Compound, Symmetry, System, Theory, Calculated band gap [eV]
Mo1 N2 Ta1, No. 25, "Pmm2 site ordering, fraction of unlike pairs = 33%", HISS, 0.00